Sb₃N₅(001) surface [#63], 15.6-Å-thick slab
functional: SevenNet-l3i5 (machine-learned potential)
specific surface energy: 1.3 J/m²

PdNi4 [R-3m], (10-11) surface, 6.6 Å film
functional: MACE-MPA-0 (machine-learned potential)
specific surface energy: 2.2 J/m²

WTiO₅(100) surface [#31], 3.8-Å-thick slab
functional: DFT (PBE)
remark: doubtful: it includes the strain energy of another functional's geometry
specific surface energy: 0.4 J/m²

Hf2ZrC3 [P-3m1], (10-10) surface, 8.6 Å film
functional: DFT (PBE)
specific surface energy: 3.9 J/m²

FeB-type TiSi(100) surface [#62], 9.8-Å-thick slab
functional: DFT (PBE)
specific surface energy: 2.3 J/m²

Sc₄YN₅(001) surface [#87], 9.2-Å-thick slab
functional: PET-MAD-S 1.6 (machine-learned potential)
specific surface energy: 1.3 J/m²

tetragonal rutile VO₂(001) surface, 5.6-Å-thick slab
functional: DFT (PBEsol)
specific surface energy: 1.2 J/m²

W₅Ti(010) surface [#65], 13.5-Å-thick slab
functional: PET-MAD-S 1.6 (machine-learned potential)
specific surface energy: 3.5 J/m²

SrSi2 [P4332], (001) surface, 8.1 Å film
functional: DFT (PBEsol)
specific surface energy: 1.0 J/m²

cubic AlSb(110) surface, 4.4-Å-thick slab
functional: rVV10
specific surface energy: 0.6 J/m²

NbHfC₂(11-20) surface [#166], 8.0-Å-thick slab
functional: MACE-MPA-0 (machine-learned potential)
specific surface energy: 2.9 J/m²

InScY₂N₄(11-20) surface [#160], 5.0-Å-thick slab
functional: DFT (PBEsol)
specific surface energy: 2.4 J/m²

Si₅C₃(010) surface [#8], 6.4-Å-thick slab
functional: PET-MAD-S 1.6 (machine-learned potential)
specific surface energy: 1.3 J/m²

ZnGaInO₄(11-20) surface [#160], 8.3-Å-thick slab
functional: revPBE+D3(BJ)
remark: doubtful: it includes the strain energy of another functional's geometry
specific surface energy: 1.4 J/m²

CdSiBi₂(110) surface [#122], 6.9-Å-thick slab
functional: DFT (PBE)
remark: doubtful: it includes the strain energy of another functional's geometry
specific surface energy: 0.3 J/m²

alpha-Bi(11-20) surface, 6.9-Å-thick slab
functional: DFT (PBEsol)
remark: doubtful: it includes the strain energy of another functional's geometry
specific surface energy: 0.5 J/m²
experiment: Bi (phase not stated): mean surface energy 0.5 J/m² (513 K)